1. GaZnRh2Ti2 [C2/m]: DFT-LDA calculated band gap 0.00 eV
2. MoNb4Hf4 [I4/mmm], uniaxial strain ∥ [100]: +2.4%: SCAN calculated band gap 0.00 eV